First-principles data

rVV10 predicts that Mo3SSe5 (space group P3m1) has a volume of 20.7 Å³ per atom.
DFT (PBEsol) gives Li5InF8 (space group I-4m2, no. 119) a volume of 9.5 Å³ per atom.